We ran r²SCAN on the neutral point defect V(Ru) in Al6CuRu (P2/m) (32-atom cell, from the pure elements) and found that its E_f is 2.03 eV.